Compound; Case; Functional; Remark; E_seg at the most stable segregation site, relative to a substitutional site in bulk WSi₂ (negative if bound) [eV]
B-for-Si substitution at the (103)[010] symmetric tilt grain boundary in WSi₂ with the C11b structure; 1 solute atom per 1.00 nm²; r²SCAN; not checked against measurements; -0.25